Simulation summary

r2SCAN meta-GGA gives GeNbTe6 (space group Pm, No. 6) an elastic shear modulus of 13 GPa and a Young's modulus of 32 GPa. r2SCAN meta-GGA predicts that ZrPtGa (space group P-62c, No. 190) has an elastic shear modulus of 82 GPa and a Young's modulus of 211 GPa. r2SCAN meta-GGA gives fluorite-type AuIn2 an elastic shear modulus of 23 GPa and a Young's modulus of 61 GPa. r2SCAN meta-GGA gives MAX-phase Nb2GaC an elastic shear modulus of 112 GPa and a Young's modulus of 280 GPa. r2SCAN meta-GGA gives Sr3Al2Sn2 (space group Immm, No. 71) an elastic shear modulus of 28 GPa and a Young's modulus of 69 GPa. r2SCAN meta-GGA gives Zr6Ti4Al3Sb3 (space group P-62m) an elastic shear modulus of 67 GPa and a Young's modulus of 169 GPa. r2SCAN meta-GGA predicts that Nb6SnSb (space group Pm-3) has an elastic shear modulus of 64 GPa and a Young's modulus of 170 GPa. r2SCAN meta-GGA gives L21 MgNi2Sn an elastic shear modulus of 55 GPa and a Young's modulus of 145 GPa.